the step in which adsorbed MoHO₂I and adsorbed H react to give adsorbed MoO₂I and adsorbed H₂ on Mo(110) was studied in r2SCAN+rVV10//rev-vdW-DF2 (remark: the same calculation in rev-vdW-DF2 missed its lab check; only an estimate, as no saddle converged), where its reaction barrier referenced to the separately adsorbed reactants equals 1.40 eV.

Within RPBE//rev-vdW-DF2, the reaction Ru(dmbd)(CO)3* + O* → Ru(dmbd)(CO)2* + CO2* on Ru(10-11) (dmbd: 2,3-dimethylbutadiene) (remark: only an estimate, as no saddle converged) is found to have a reaction barrier referenced to the separately adsorbed reactants of 1.55 eV.